Formula; Space group; Functional; Surface energy σ [J/m^2]
tetragonal Cu₄RbSe₃(103) surface; P4/mmm; r²SCAN; 0.28
hexagonal Os₃Hf₃GeSb₂(202̄1) surface; P6̄2m; r²SCAN; 1.26